First-principles data

At the HSE06 level, the vacancy–Be complex (VGa–BeGa) in zinc-blende GaSb (remark: Be_Ga–v_Ga can rearrange into a lower defect; shallow levels aren't counted) shows a lower limit of the stable charge-state range of -3 e.